Simulation summary

Within revTPSS, monoclinic TiWAlSn3 (space group Cc) (remark: doubtful: it includes the strain energy of another functional's geometry) is found to have an energy of mixing from TiWSn4 and TiWAl4 in the Fdd2 structure of 15.85 meV/atom.